DFT results

CAM-B3LYP gives Cs2PdO2 [Immm] a calculated smallest direct gap of 6.181 eV.
r²SCAN predicts that BiFeO3 (bismuth ferrite) [R-3c] (remark: doubtful: two programs disagree under PBEsol) has a magnetic moment of 1.00 μB/atom. Measurements on BiFeO3 (perovskite) find a saturation moment per atom of 0.01 μB (in a saturating field, 5 K, weak ferromagnetism of canted antiferromagnet, epitaxial film, SQUID magnetometry).